[r2SCAN] niggliite (PtSn), +2.25% biaxial strain in the (11-20) plane, other dimensions held: electronic density of states near the Fermi level (within about 0.2 eV) = 0.383 states/eV per atom, mean Fermi velocity ⟨v_F⟩ = 9.457 10⁵ m/s, energy difference ΔE with respect to the unstrained lattice = 20.28 meV per atom, avg. in-plane stress (+ = tension) = 6.746 GPa
[rev-vdW-DF2] trigonal NbMoTe4 (#164), +1% biaxial strain in the (0001) plane: electronic density of states near the Fermi level (within about 0.4 eV) = 0.467 states/eV per atom, energy difference ΔE with respect to the unstrained lattice = 1.882 meV per atom, avg. in-plane stress (+ = tension) = 1.297 GPa
[r2SCAN] orthorhombic NbPdSi (#62): electronic density of states near the Fermi level (within about 0.4 eV) = 0.528 states/eV per atom
[rVV10] In2Te5(II) (#15): E_f = -0.19 eV per atom; vs experiment: In2Te5 (phase not stated): formation enthalpy = -191.7 kJ/mol, or -0.2838 eV/atom
[r2SCAN] tetragonal Pb3MgSe4 (#139): mass density = 7.251 g cm⁻³, ⟨d_NN⟩ = 2.894 Å, a-axis lattice constant = 6.066 Å, c-axis lattice parameter = 11.97 Å, mean distance d_avg of the 6 nearest atoms from the Mg site = 2.928 Å
[r²SCAN+D3(BJ)] trigonal W3ZrS7Te (#156), +0.8% biaxial strain in the (0001) plane: a-axis lattice constant = 3.328 Å, c-axis lattice parameter = 25.06 Å, mass density = 6.870 g cm⁻³, ⟨d_NN⟩ = 2.480 Å, d_min(S–first shell) = 2.420 Å, d_max from S to its first coordination shell = 2.520 Å
[PET-OMat-S (machine-learned potential)] TiRh4Al5 (P4/mmm), -1.5% biaxial strain in the (001) plane: V/N = 13.9 Å3/atom
[r2SCAN] tetragonal Hf5Pt3 (#115): V/N = 18.5 Å3/atom